Computed values

compound; system; functional; result
hydrogen-covered Si(001) (2×1 reconstruction, lateral strain +1.5%); neutral Sn atom on Si's site, A_cell = 2.44 nm²; r²SCAN+rVV10; "mean length of the Sn atom's bonds to the host (in the sixth atomic layer) 2.54 Å; mean length of the Sn atom's bonds to the host (in the ninth atomic layer) 2.54 Å"
clean Ge(001)-(2×1) surface; reaction Sn (adatom) + Ge (top layer) → Sn (top layer) + Ge (adatom) (incorporation of an adatom), in-plane supercell area 2.56 nm²; r²SCAN+rVV10; "mean length of the Sn atom's bonds to the host (as an adatom) 2.76 Å; mean length of the Sn atom's bonds to the host (in the top layer) 2.73 Å"
hydrogen-terminated 4H-SiC(0001) surface; neutral Sn atom on Si's site, in-plane supercell area 0.98 nm²; r²SCAN+rVV10; "mean length of the Sn atom's bonds to the host (in the top atomic layer) 2.80 Å; mean length of the Sn atom's bonds to the host (in the third atomic layer) 2.11 Å; mean length of the Sn atom's bonds to the host (in the fifth atomic layer) 2.09 Å"